wurtzite AlN (P63mc), Mg on Al's site next to a vacancy of Al, charge -1, spin 3/2, about Cs symmetry, nucleus: Al with 4 N at 1.86 to 1.89 Å, 5.01 Å from the atom with the most spin, mean of 2 alike by PBEsol on HSE06 geometries => quadrupole coupling eQVzz/h of ²⁷Al -3.15 MHz, net spin on the atom (in its Voronoi cell) 0.002 electrons
corundum (Al$_{2}$O$_{3}$), Y-Y pair (YAl–YAl), charge +1, spin 1/2, about C1 symmetry, nucleus: Al with 6 O at 1.85 to 1.97 Å, 1.88 Å from the atom with the most spin by PBEsol on HSE06 geometries => quadrupole coupling eQVzz/h of ²⁷Al 1.80 MHz, net spin on the atom (in its Voronoi cell) -0.004 electrons